When the reaction Hf-O + H2 → Hf-H + H-O of one molecule with one Hf-O bond in HfAl2O5 in non-crystalline form (mean from a sample of 3 typical bonds) is calculated with PBE0-D3(BJ) on r2SCAN+rVV10 geometries (remark: barely checked against measurements; a learned potential made the glass; probably about 0.2 eV too low, to judge by coupled cluster on molecules; the search is unsure in glasses with a metal; at some sites the attacked bond doesn't fully break), the energy of the transition state with respect to the separated reactants (free molecule and glass) is 2.23 eV. When zirconium-doped 2H-WSe2 (P63/mmc) at a doping level of 6.7×10²⁰ atoms/cm³ (4.17% W-site substitution) (layered bulk, periodic dopants (q = 0), undoped r2SCAN+rVV10 cell, w/o SOC) is calculated with LAK on r2SCAN+rVV10 geometries (remark: the same calculation in HSE06 missed its lab check), the Drude optical mass parallel to c for the rigid valence bands of the undoped host with the same number of holes is 1.21 m0 and the conductivity effective mass perpendicular to c for the undoped host with rigid bands at the same hole concentration is 0.726 m0. When a Ga atom (bonded to 4 O; 3.60 Å from the defect) at an O vacancy holding one H (charge +1; as H on metal; the missing O was bonded to 1 In and 2 Ga; nearest metals Ga at 1.7 Å, In at 2.0 Å, Ga at 2.6 Å, Ga at 3.3 Å and In at 3.4 Å) in amorphous indium-gallium oxide (1:2 In:Ga) is calculated with LAK on r2SCAN geometries (remark: such values missed their lab check; a learned potential made the glass), the C_Q(⁷¹Ga) is -11.1 MHz. When a Ga atom (bonded to 4 O; 3.25 Å from the defect) at an O vacancy (charge +2; the missing O was bonded to 1 Ga and 3 Zn; nearest metals Ga at 2.0 Å, Zn at 2.1 Å, Zn at 2.6 Å, Zn at 2.7 Å and Ga at 3.2 Å) in amorphous gallium-zinc oxide (1:5 Ga:Zn) is calculated with HSE06 on r2SCAN geometries (remark: such values missed their lab check; a learned potential made the glass), the C_Q(⁷¹Ga) is 28.4 MHz. When the band of the Ga-O stretch of OH bonded to Ga (the lower in wavenumber of 2 such; one mode per cell) at the reacting site before the step O-H* + SiMe3(NMe2) → O-SiMe3* + HNMe2 on a-InGaZnO4 surface at a coverage of 6.9 OH/nm² (simulation cell of 1.2 nm²) is calculated with PBEsol (remark: one small patch, and a learned potential made the glass), the average length of the bonds undergoing the stretching vibration is 1.829 angstrom. When the reaction Si3H8* → SiH3SiH2* + SiH3* on Ni-terminated δ-Ni2Si(100) (axes b < a < c) precovered with 13.4 Si per nm² (1.05 nm² cell) is calculated with optB88-vdW//rev-vdW-DF2 (remark: the same calculation in rev-vdW-DF2 missed its lab check on clean surfaces' barriers; the surface itself rearranges), the energy barrier for the surface reaction from the adsorbed initial state is 0.77 eV, the activation barrier for the back reaction starting from separately adsorbed products is 2.15 eV and the E_a,app (from the gas-phase reactant) is 0.05 eV. We ran HSE06 on the magnesium-gallium pair (Mg_Ga–Ga_i) in beta-Ga2O3 in C2/m (most stable geometry for each charge state) (remark: not checked against measurements) and found that its variation in defect formation energy with Fermi level at the top of the valence band, charge state +2, isotropic volume change of -1.5% is 193 meV, its variation in defect formation energy with Fermi level at the top of the valence band, charge state +2, isotropic volume change of +1.5% is -196 meV, its formation energy at -2% (001) biaxial strain relative to the unstrained crystal, charge state +2, Fermi level at the valence band maximum is 69 meV, its formation energy at +2% (001) biaxial strain relative to the unstrained crystal, charge state +2, Fermi level at the valence band maximum is -7 meV, its ΔE_f (q = +2, E_F = E_VBM) at -1% strain under uniaxial stress along [100] is 51 meV and its ΔE_f (q = +2, E_F = E_VBM) at +1% strain under uniaxial stress along [100] is -57 meV. We ran r2SCAN+rVV10 on the band of the Mo-O stretch of O bonded to Mo and Zn (one mode per cell) at the reacting site after the step MoO2Cl2 → MoO2Cl* + Cl* on clean ZnO(10-10) (wurtzite) (simulation cell of 1.3 nm²) (remark: such values missed their lab check in r2SCAN+rVV10; the product may have lower forms) and found that its band position (harmonic approximation) is 867 1/cm. We ran r2SCAN on HSE06 geometries on Cl on O's site next to Ga on Al's site in alpha-Al2O3 in R-3c (charge +2, spin 1/2, about C1 symmetry, nucleus: O with 3 Al at 1.86 to 2.01 Å, with the most spin) (remark: in a test radical the isotropic part was over 25% off the all-electron value) and found that its ¹⁷O A_iso is -77.8 MHz and its A_dip(¹⁷O) (A∥ = A_iso + 2A_dip) is -86.1 MHz. When O bound to the V vacancy in hexagonal V2AlC in P6_3/mmc (O adjacent to 3 Al and 1 V, including the cost of creating the V vacancy, relative to gas-phase O2 and pure vanadium) is calculated with PBEsol on rescaled r2SCAN geometries (remark: not checked against measurements), the solution energy without ZPE correction is 0.42 eV and the zero-point-corrected dissolution energy (zero-point term from r²SCAN) is 0.46 eV. When titanium-site gallium (GaTi) in cubic TiN in Fm-3m (chemical potentials bounded by the elemental phases or spontaneous vacancy formation, competing compounds not considered) is calculated with PBEsol on r2SCAN geometries (remark: not checked against measurements), the dissolution energy of Ga from bulk Ga (Ti-rich) is 3.32 eV and the dissolution energy of Ga from bulk Ga (N-rich) is 0.78 eV. We ran LAK with a full core hole on r2SCAN geometries on an O atom (neighbours Ga at 1.82 Å (which has 4 O), Ga at 1.85 Å (4 O)) in a-In–Ga–Zn–O with cation ratio In:Ga:Zn = 1:4:1 (quenched, defect-free, sample ID 6, 1 eV broadening applied, energy calibrant: measured ZnO peak) (remark: not checked against measurements; a learned potential made the glass) and found that its oxygen K-edge photoabsorption cross section at peak 1 of 2 is 1.30 Mb and its peak absorption cross section at the oxygen K edge (2nd peak out of 2) is 0.47 Mb. We ran G0W0@ωB97X-D3(BJ)//ωB97X-D3(BJ) on gaseous AlH2(NHtBu) (name: (tert-butylamido)dihydridoaluminium) (remark: not checked against measurements) and found that its ionization energy of occupied level 2, counted from the highest, degenerate levels grouped is 11.1 eV, its ionization energy of occupied level 3, counted from the highest, degenerate levels grouped is 11.5 eV, its ionization energy of occupied level 4, counted from the highest, degenerate levels grouped is 12.3 eV, its ionization energy of occupied level 5, counted from the highest, degenerate levels grouped is 13.2 eV, its ionization energy of occupied level 6, counted from the highest, degenerate levels grouped is 13.3 eV and its ionization energy of occupied level 7, counted from the highest, degenerate levels grouped is 13.6 eV. When the carbon-potassium pair (C_O–K_i) in alpha-quartz SiO2 (total magnetic moment 1 μB for q = 0 and 0 μB for q = -1) is calculated with r2SCAN, the configuration coordinate displacement ΔQ for the 0/-1 transition is 1.59 amu^½ Å and the largest atom displacement on changing charge state, 0/-1 is 0.10 angstrom. When an oxygen divacancy (VO–VO) in ordered Hf0.5Zr0.5O2 in Pc (on the O site with 2 Hf + 1 Zr neighbours at a mean 2.11 Å and the O site with 2 Hf + 2 Zr neighbours at a mean 2.19 Å, net spin 0 μB at charge +2 and 1 μB at charge +1) is calculated with HSE06 (remark: from an extrapolated curve; such barriers missed their lab check, and real ones can be far lower), the classical activation energy for electron capture at charge +2, from the CC diagram is 0.09 eV. We ran ωB97M-V//ωB97X-D3(BJ) on the gas-phase protolysis Hf(NH2)2I2 + NH3 → Hf(NH2)3I + HI (remark: this method missed its lab check on transition metals' reaction enthalpies) and found that its heat of reaction ΔH at 298 K is 72.6 kJ/mol, its reaction Gibbs energy Δ_rG at 100 °C and 1 bar is 73.8 kJ/mol, its reaction Gibbs energy Δ_rG at 200 °C and 1 bar is 73.2 kJ/mol, its reaction Gibbs energy Δ_rG at 300 °C and 1 bar is 72.2 kJ/mol and its reaction Gibbs energy Δ_rG at 400 °C and 1 bar is 71.0 kJ/mol. We ran r2SCAN-D4/SMD//B3LYP-D4 on the oxidation of the Ge–H bond in the germanium cluster model Ge(GeH3)2(OH)-H by HO2⁻ in water (one-step oxidation pathway at c_etchant = 1 M, model with 3 additional explicit H₂O) (remark: this method missed its lab check) and found that its Gibbs free energy of activation from the separated reactants, Ge–O and H–O forming, Ge–H and O–O breaking, H transferred, T = 25 °C is 70.1 kJ/mol. We ran r2SCAN ΔSCF on HSE06 geometries on a Si atom (bonded to 2 Si at 2.33 to 2.35 Å and 2 Ge at 2.39 to 2.42 Å; 3.9 Å from the defect's centre; 4.8 Å into the Si0.5Ge0.5 from the interface) at a Si vacancy (charge 0; 7.7 Å into the Si0.5Ge0.5 from the interface) in a stack of fully strained Si0.5Ge0.5 on Si(001) (remark: atoms' shifts narrowly missed their lab check; one small model of the interface; the frozen core made Si's shifts 12% too large in test molecules) and found that its Si 2p chemical shift relative to the same atom in the absence of the defect is -0.17 eV. When the reaction Ru(Me-amd)2(CO)2* → Ru(Me-amd)(CO)2* + Me-amd* on Al-terminated RuAl(100) precovered with 14.9 Al per nm² (1.61 nm² cell, Me-amd: N,N'-dimethylacetamidinate) is calculated with r2SCAN+rVV10//rev-vdW-DF2 (remark: the same calculation in rev-vdW-DF2 missed its lab check on clean surfaces' barriers; the surface itself rearranges; the layer is metastable; the clean surface was searched harder than the layer; DFT didn't follow the whole path; it binds differently on the clean surface; the clean surface's value is doubtful), the transition-state energy relative to that on the clean surface, both referenced to the gas phase is -0.71 eV. When a neutral Sn atom on Al's site in clean AlN(11-20) (1.07 nm² cell) is calculated with r2SCAN+rVV10 (remark: its k-points omit Γ, so the gap may be too wide; the reference has a trapped carrier, so it depends on that one's depth), the highest occupied level of the slab (with Sn in the third atomic layer, relative to vacuum) is -3.43 eV, the lowest unoccupied level of the slab (with Sn in the third atomic layer, relative to vacuum) is -2.55 eV, the highest occupied level of the slab (with Sn in the fourth atomic layer, relative to vacuum) is -3.26 eV and the lowest unoccupied level of the slab (with Sn in the fourth atomic layer, relative to vacuum) is -2.62 eV. We ran PBEsol + harmonic transition-state theory on rescaled r2SCAN geometries and vibrations on an extra O atom in amorphous Ru50Zr50 (mean over cells, no tunneling) (remark: not checked against measurements; a most stable site has a host atom moved to another place, and a lower one may have been missed; for H in metallic glasses such barriers are mostly above the measured ones; a learned potential made the glass; may be off by several orders of magnitude) and found that its log10 of the diffusion coefficient in m²/s at 25 °C is -41.6, its log10 of the diffusion coefficient in m²/s at 100 °C is -34.6 and its log10 of the diffusion coefficient in m²/s at 400 °C is -22.2. When a Si dangling bond (backed by two Si and one O) with added H near the interface of HfSiO4 on Si(001) (0.6 Å into the Si from interface 2, the lower (001) face of Si against HfSiO4) is calculated with HSE06 (remark: one site in one model; a lower structure may be missing; this method missed its lab check), the energy of the passivation reaction with respect to free H2 molecules, for a Fermi level at the center of the Si bandgap (negative values exothermic) is -1.23 eV. When a neutral Te atom on Si's site in clean Si(001)-2x1, Ge top layer (surface supercell of 2.36 nm²) is calculated with r2SCAN+rVV10 (remark: this method missed its lab check; includes a rearrangement of the surface; may include the trapping of the dopant's carrier), the energy of the atom in the third layer under a dimer row relative to the ninth layer is -0.99 eV and the segregation energy from the ninth to the fourth atomic layer (under a dimer row), negative if favourable is -1.16 eV. We ran rev-vdW-DF2 on an adsorbed Cp layer on the Si-terminated Mo5Si3(110) surface (A = 1.68 nm²) (remark: not checked against measurements) and found that its adlayer formation energy per adsorbate at 0.6/nm², with gaseous CH4 and H2 as reference states is 5.18 eV, its adlayer formation energy per adsorbate at 1.2/nm², with gaseous CH4 and H2 as reference states is 5.17 eV, its adlayer formation energy per adsorbate at 1.8/nm², with gaseous CH4 and H2 as reference states is 5.18 eV, its adlayer formation energy per adsorbate at 2.4/nm², with gaseous CH4 and H2 as reference states is 5.22 eV, its adlayer formation energy per adsorbate at 3.0/nm², with gaseous CH4 and H2 as reference states is 5.33 eV and its adlayer formation energy per adsorbate at 3.6/nm², with gaseous CH4 and H2 as reference states is 5.39 eV.